crystal, system, functional, remark, result
gaseous P(SiMe3)Cl2, name: dichloro(trimethylsilyl)phosphine, G0W0@ωB97X-D3(BJ)//ωB97X-D3(BJ), -, "negative of the energy of occupied level 1 relative to vacuum, counted from the highest, degenerate levels grouped 8.9 eV; negative of the energy of occupied level 2 relative to vacuum, counted from the highest, degenerate levels grouped 11.1 eV; negative of the energy of occupied level 3 relative to vacuum, counted from the highest, degenerate levels grouped 11.4 eV; negative of the energy of occupied level 4 relative to vacuum, counted from the highest, degenerate levels grouped 11.6 eV; negative of the energy of occupied level 5 relative to vacuum, counted from the highest, degenerate levels grouped 11.9 eV; negative of the energy of occupied level 6 relative to vacuum, counted from the highest, degenerate levels grouped 12.8 eV"
gas-phase oxidative-addition pathway from Ir(CH2CHCH2)(CO)2 + CH3CH2I to Ir(CH2CHCH2)(C2H5)I(CO)2, -, PBE0-D3(BJ)//ωB97X-D3(BJ), the same calculation in ωB97M-V missed its lab check on activation energies; backside and radical paths weren't searched, ΔH‡(298 K) relative to separated reactants on the singlet surface 129.3 kJ mol⁻¹
4H-SiC, "nearest-neighbor Mg_Si–Be_Si pair, 4H polytype, charge -2, on the Si site with 4 C at 1.88 to 1.89 Å, atom: Be with 4 C at 1.77 to 2.11 Å, part of the defect", r2SCAN ΔSCF, "such values missed their lab check, which had only other elements; the ground state's spin is unsure; functionals differ on Be's initial-state shifts", "initial-state term of ΔE_B(Be 1s) (reference: Be on the Si site, defect charge -2) 0.19 eV; final-state relaxation contribution to the Be 1s BE shift (reference: Be on the Si sublattice at charge -2) 0.03 eV"
single O vacancy near where Al2O3 meets the In-terminated (001) face of InAs, "3.2 Å into the amorphous Al2O3 from interface 2, the lower cation-terminated (001) face of InAs against Al2O3, at a site bonded to 3 Al, Fermi level at the VBM of InAs, against O2 molecules", HISS, one site in one model; not checked against measurements, "formation energy, charge state +1 5.56 eV"
O interstitial near the SiO2/4H-SiC(11-20) interface, "0.0 Å into the amorphous SiO2 from interface 1, bonded to 3 Si at charge +2, bonded to 2 Si at charge -2", HISS, one site in one model; shallow levels aren't counted; includes a wider rearrangement of the stack; the defect moves or rebonds away from this site; its depth differs with its charge, stable charge state q at E_F = E_V (4H-SiC) 2 e; thermodynamically stable charge state with the Fermi level at the 4H-SiC CBM -2 e
amorphous gallium zinc oxide with an atomic Ga:Zn ratio of 2:1, "Zn atom (bonded to 4 O; 2.69 Å from the defect) at interstitial H (charge -1; as a hydroxyl; nearest metals Ga at 2.4 Å, Zn at 2.7 Å, Ga at 2.8 Å, Ga at 3.0 Å and Ga at 3.0 Å)", r²SCAN, "not checked against measurements; a learned potential made the glass; metals trap two of the electrons; without the cell's charged background, about 0.2 eV higher per unit of positive charge; with the core hole its sign may differ", initial-state chemical shift of the Zn 1s binding energy from its mean in the defect-free film -0.30 eV; initial-state Zn 1s core-level binding energy shift relative to the same atom in the defect-free structure -0.13 eV
rhombohedral Bi2Te3, "B_Te defect, on the 6c site with 3 Bi + 2 Te neighbours at a mean 3.36 Å", G0W0@r2SCAN + r2SCAN+rVV10 relaxation energies, "spin-orbit coupling matters here, and is left out; an unsure finite-size correction; not converged with the cell's size; not checked against measurements", trap level E_t − E_v (5+/4+) 0.34 eV
gas-phase OA reaction Rh(hfac)(CO) + HI ⟶ RhH(hfac)I(CO), hfac: hexafluoroacetylacetonate, PW6B95-D3(BJ)//ωB97X-D3(BJ), the same calculation in ωB97M-V missed its lab check on transition metals' reaction enthalpies, ΔH_r(T = 298 K) -145.0 kJ mol⁻¹